[r2SCAN+rVV10] shorted thin-film capacitor of wurtzite-structured Al₀.₆₇Sc₀.₃₃N(0001) with Ti-terminated TiN(111) as top and bottom electrodes, 8 cation planes thick, ordered alloy with zigzag chains of the rarer cation, rock-salt TiN strained to fit the film, single domain, with 1/3 F added for each outermost cation at its top interface, polarized away from the top interface (remark: not checked against measurements): average out-of-plane polar cation–anion displacement in the bulk = 0.50 Å